With r²SCAN, we obtain for Ra₃CdTa₂O₉ (P-3m1) an electron effective mass m* of 1.50 m0.
Calculations on GdPaO₄ (R-3m) with r²SCAN yield an electron effective mass m* of 3.30 m0.
With r2SCAN+U+rVV10, we obtain for C₁₂H₁₈Fe₃N₄O₁₈ (P-1) an electron effective mass m* of 5.20 m0.
With r²SCAN, we obtain for RbLiHfF6 (P-31c) an electron effective mass m* of 0.63 m0.
Calculations on Bi₇Nb₃O₁₈ (P1) with r²SCAN yield an electron effective mass m* of 2.60 m0.
Calculations on Rb3Y3PuS8 (R-3m) with r2SCAN+rVV10 yield an electron effective mass m* of 10.00 m0.
Calculations on C₅H₉N₉O₂S (P-1) with r2SCAN+rVV10 yield an electron effective mass m* of 4.50 m0.
Calculations on C₁₂H₁₃N₃O₂S (P-1) with r2SCAN+rVV10 yield an electron effective mass m* of 1.90 m0.